DFT results

r²SCAN predicts that cubic Zr<sub>4</sub>CN<sub>3</sub> (space group Pm-3m) has a stiffness coefficient c<sub>11</sub> of 538 GPa, a stiffness coefficient c<sub>12</sub> of 116 GPa and a stiffness coefficient c<sub>44</sub> of 149 GPa.